Computed values

Within r2SCAN+rVV10 with HSE06 band edges, interstitial Te in Sr3TeS2 in Immm is found to have a unpaired electrons (charge +1) of 1 and a unpaired electrons (charge 0) of 0.00.

Within r2SCAN with HSE06 band edges, interstitial O in CaY2O4 in Cmcm is found to have a unpaired electrons (charge +1) of 1, a unpaired electrons (charge 0) of 0.00 and a unpaired electrons (charge -2) of 0.00.

The (10-14) face of BiSbY2 in R-3m (BiSbY2-terminated, with BiSbY2 beneath) was studied in r2SCAN+rVV10, where its work function equals 4.1 eV.

Within DFT-HSE06, the (001) face of CaCu4O8Sr3 in Pmmm (CuO-terminated, with SrO, CuO, SrO, CuO and CaO beneath, from the bulk band edges) is found to have an electron affinity of 4.2 eV.

The (110) face of Al8Cr4La in I4/mmm (terminated by a half-occupied layer of LaCr2, with 2 Al beneath) was studied in DFT-r2SCAN, where its work function equals 3.3 eV.

The V_P defect in Al3InP4 in P-43m was studied in r2SCAN with HSE06 band edges, where its emission width at 300 K (hole capture at charge 0) equals 0.35 eV.

The (001) face of Ge3S2Se in P2_1/m (S-terminated, with Ge beneath, from the bulk band edges) was studied in DFT-HSE06, where its ionization energy equals 5.2 eV.

The As_O defect in polar orthorhombic O2Zr (4a position (0.13, 0.43, 0.36), optimal growth conditions for forming this defect) was studied in r2SCAN with HSE06 band edges (remark: further charges may be stable), where its formation energy with Fermi level at valence band top (charge +3) equals -3.38 eV, its formation energy with Fermi level at valence band top (charge +2) equals -0.65 eV, its formation energy with Fermi level at valence band top (charge +1) equals 1.81 eV, its formation energy with Fermi level at valence band top (charge 0) equals 4.95 eV and its formation energy with Fermi level at valence band top (charge -1) equals 8.19 eV.

Li on Ga's site next to Li on Ga's site in beta-Ga2O3 in C2/m was studied in DFT-HSE06 (remark: the host may rearrange around Li_Ga–Li_Ga(+2)), where its binding energy (positive if they attract) (Fermi level at the host's own trapped hole's level) equals 1.78 eV.

Within DFT-HSE06, the (311) surface of CaMo2O4 in Fd-3m (ending in O (out of 3 O) over Mo, from the bulk band edges) is found to have an ionization energy of 4.3 eV.

The O_i defect in BCaGaO4 in Ccc2 was studied in r2SCAN with HSE06 band edges, where its zero phonon line (hole capture at charge -1) equals 2.97 eV and its relaxation energy (hole capture at charge -1) equals 2.25 eV.

Within r2SCAN+rVV10, the (001) face of HgIn2Te2 in P2_1/m (Hg-terminated, with InTe beneath) is found to have a surface energy of 0.4 J/m2.